First-principles data

At the r2SCAN level, magnesium-site yttrium in post-perovskite MgGeO3 (Cmcm) (1/6 substitution) shows a cell length a of 2.890 angstrom, a b-axis lattice constant of 9.479 angstrom, a cell length c of 7.021 angstrom, an average nearest-neighbor distance at the 8-coordinate dopant site of 2.324 angstrom and a per-atom volume change ΔV/V0 of 5.756 %.
According to MACE-MPA-0 (machine-learned potential), CsRbPuO2Br4 (Cm) has a cell volume per atom of 37 Å³/atom.